pristine Mo(110), reaction SiMe3Cl → SiMe3* + Cl* (SiMe3Cl = chlorotrimethylsilane), surface cell area 1.12 nm² | r2SCAN+rVV10 | Si-Cl distance at the transition state (a bond that the reaction breaks) 2.39 Å | lower bound on the transition state's imaginary frequency 172 cm-1 | zero-point correction to the transition-state energy (relative to the separated reactants) -0.04 eV
CH2C(O)CHCO* dissociation into CH2C(CH)O* and CO* on Ni(111) | rev-vdW-DF2 (remark: this method missed its lab check) | activation barrier from the adsorbed reactant 0.61 eV